Computed values

Q: What does DD-PBE0 on HSE06 geometries give for Zn on In's site next to Zn on In's site in bixbyite In2O3 (Ia-3) (charge -1, spin 1/2, on the In site with 6 O at a mean 2.18 Å and the In site with 6 O at a mean 2.19 Å, about C1 symmetry, nucleus: In with 6 O at 2.13 to 2.25 Å, 2.25 Å from the atom with the most spin) (remark: this charge is never the stable one)?
A: The quadrupolar coupling constant C_Q of ¹¹⁵In is 164 MHz and the Voronoi atomic spin population ρ is -0.005 electrons.